| crystal | symmetry | theory | result |
|---|---|---|---|
| In₂Cd₂O₅ | #160 | Boltzmann equation in r2SCAN | wave-like tunneling fraction of the lattice thermal conductivity at 300 K from the Boltzmann transport equation with r2SCAN 4.00 %; κ_L anisotropy (max/min) at 300 K from the r²SCAN phonon BTE 1.52; κ_lat along the lowest-conductivity axis (T = 300 K, BTE, r²SCAN) 4.20 W/m·K; mean phonon Γ/ω (r2SCAN, 300 K) 3.2 %; r²SCAN-calculated mean κ_ph at 300 K 5.66 W/m·K |
| FeMn₃ | #47 | r2SCAN+rVV10, by a search for non-collinear orders | net magnetic moment (non-collinear calculation) 5.50 μB per formula unit |